Simulation summary

Calculations on the initial uptake of HfI4 with no inhibitor on bare Cu(111) versus hydroxylated monoclinic ZrO2(-111), with 4.5 bridging OH per nm² (precursor at 10 Pa) with transition-state theory on optB88-vdW//r2SCAN+rVV10 (no better than guessing on published processes) (remark: r2SCAN+rVV10 missed its lab check on sticking probabilities; first steps on ideal surfaces, not a film's selectivity; this approach missed its lab check on selectivity; uptake on Cu(111) may be too high; uptake on ZrO2 may be too high) yield a log10(R_Cu(111)/R_ZrO2) for uptake at 150 °C of 0.0, a log10(R_Cu(111)/R_ZrO2) for uptake at 250 °C of 0.0 and a log10(R_Cu(111)/R_ZrO2) for uptake at 350 °C of -0.8.